At the r2SCAN meta-GGA level, In4AsP3 (space group P-43m, no. 215) shows a r2SCAN high-frequency relative permittivity of 10.25.
At the r2SCAN meta-GGA level, TiSnO3 (space group R3m, no. 160) shows a r2SCAN high-frequency relative permittivity of 6.80.
At the r2SCAN meta-GGA level, NbVO5 (space group P4, no. 75) shows a r2SCAN high-frequency relative permittivity of 5.18.
According to r2SCAN meta-GGA, cinnabar-type HgO has a r2SCAN high-frequency relative permittivity of 5.52.
According to r2SCAN meta-GGA, RbGeI3 (space group R3m) has a r2SCAN high-frequency relative permittivity of 2.43.
At the r2SCAN meta-GGA level, orthorhombic BaSi2 (space group Pnma, no. 62) shows a r2SCAN high-frequency relative permittivity of 10.32.
At the r2SCAN meta-GGA level, GaSiSe (space group R-3m) shows a r2SCAN high-frequency relative permittivity of 8.00.
According to r2SCAN meta-GGA, MgCd2GeTe2Se2 (space group P3m1, no. 156) has a r2SCAN high-frequency relative permittivity of 11.56.
At the r2SCAN meta-GGA level, Cu3TaTe4 (space group P-43m, no. 215) shows a r2SCAN high-frequency relative permittivity of 8.87.
At the r2SCAN meta-GGA level, beta-B2O3 shows a r2SCAN high-frequency relative permittivity of 2.89.
At the r2SCAN meta-GGA level, LuHO (space group Pnma, no. 62) shows a r2SCAN high-frequency relative permittivity of 4.62.
At the r2SCAN meta-GGA level, ErLuH2O2 (space group P-4m2, no. 115) shows a r2SCAN high-frequency relative permittivity of 4.50.